Computed values

Formula & System & Theory & Remark & Zinc-67 quadrupolar coupling C_Q [MHz] \\
\hline
amorphous InGaZnO4 (a-InGaZnO4) & Zn atom (bonded to 4 O; 3.80 Å from the defect) at an O vacancy (charge +2; the missing O was bonded to 2 Ga and 1 Zn; nearest metals Ga at 2.3 Å, Zn at 2.4 Å, Ga at 2.4 Å, Ga at 3.1 Å and In at 3.5 Å) & HSE06 on r2SCAN geometries & such values missed their lab check; a learned potential made the glass; the sign means little, as η is near 1 & 24.8 \\